Simulation summary

Compound, Space group, System, Functional, Remark, Result
monoclinic Sn4GePb3, Pm, -, PBE, -, density of states N(E) averaged over approximately EF ± 0.2 eV 0.214 states/eV per atom
Co2Ni2GeSi3, Pm, +2.4% biaxial strain in the (001) plane, r2SCAN, -, density of states N(E) averaged over approximately EF ± 0.2 eV 0.347 states/eV per atom
hexagonal Sc2AlAs3, P-6m2, -, PBE+rVV10L, -, density of states N(E) averaged over approximately EF ± 0.2 eV 0.198 states/eV per atom
monoclinic RuNi3Ge3Si, Pm, -2.4% biaxial strain in the (001) plane, PBEsol, -, density of states N(E) averaged over approximately EF ± 0.2 eV 0.248 states/eV per atom; E(ε) − E(0) 14.12 meV/atom; mean in-plane stress σ∥ (positive = tensile) -7.127 GPa
MnTe, -, two-dimensional crystal, PBEsol, doubtful, density of states N(E) averaged over approximately EF ± 0.2 eV 0.666 states/eV per atom
orthorhombic W2IrPt, Pmm2, -2.25% biaxial strain in the (100) plane, optB88-vdW, -, density of states N(E) averaged over approximately EF ± 0.2 eV 0.551 states/eV per atom; average band velocity magnitude at EF 4.876 10⁵ m/s; E(ε) − E(0) 31.63 meV/atom; mean in-plane stress σ∥ (positive = tensile) -15.24 GPa
rhombohedral SrZrPt2Bi2, R3m, +1.5% biaxial strain in the (0001) plane, r²SCAN+rVV10, -, density of states N(E) averaged over approximately EF ± 0.2 eV 0.077 states/eV per atom
C11b NbSi2, -, -0.5% biaxial strain in the (001) plane, LDA, -, density of states N(E) averaged over approximately EF ± 0.2 eV 0.317 states/eV per atom; average band velocity magnitude at EF 6.631 10⁵ m/s; E(ε) − E(0) 0.984 meV/atom; mean in-plane stress σ∥ (positive = tensile) -1.905 GPa
monoclinic HfNb2O6, C2, on the lattice of HfTi2O6, PBE, -, density of states N(E) averaged over approximately EF ± 0.2 eV 0.621 states/eV per atom
FeNbO4, Cmmm, -1% biaxial strain in the (001) plane, PBEsol, not the ground state; doubtful, density of states N(E) averaged over approximately EF ± 0.2 eV 0.167 states/eV per atom; near-EF spin polarization -29.92 %
Mn3CoSi4, R3, -2% uniaxial strain along [0001], vdW-DF-cx, -, density of states N(E) averaged over approximately EF ± 0.2 eV 0.714 states/eV per atom; near-EF spin polarization -5.25 %; maximum local spin moment 0.467 μ_B
hexagonal CdMnAsCl, P-6m2, -, PBE+D3(BJ), doubtful, density of states N(E) averaged over approximately EF ± 0.2 eV 0.122 states/eV per atom; near-EF spin polarization -18.77 %
rhombohedral SnTe, R-3m, on the lattice of GeTe, r2SCAN, doubtful, density of states N(E) averaged over approximately EF ± 0.2 eV 0.131 states/eV per atom
orthorhombic PtPdSi2, Pmn2_1, "+2.4% uniaxial strain along [100], other dimensions held", r2SCAN, -, density of states N(E) averaged over approximately EF ± 0.2 eV 0.216 states/eV per atom
alpha-TiO, -, +2% biaxial strain in the (001) plane, r2SCAN, -, density of states N(E) averaged over approximately EF ± 0.2 eV 0.298 states/eV per atom; E(ε) − E(0) 11.04 meV/atom; mean in-plane stress σ∥ (positive = tensile) 7.952 GPa
hexagonal ScTe, P6_3/mmc, -, r2SCAN, -, density of states N(E) averaged over approximately EF ± 0.2 eV 0.568 states/eV per atom